{"compound": "strontium hafnium oxide SrHfO3", "space_group": "R-3, rhombohedral", "method": "r²SCAN", "calculated widest DOS gap near the Fermi level EF [eV]": 5.274, "calculated energy of the lowest unoccupied state relative to the highest occupied state [eV]": 5.274, "observed": "SrHfO3 (cubic perovskite, Pm-3m): band gap = 6.1 eV"}